Calculated properties

With PET-OMat-S (machine-learned potential), we obtain for monoclinic FeCoB (Cm) a volume per atom of 8.8 Å³/atom.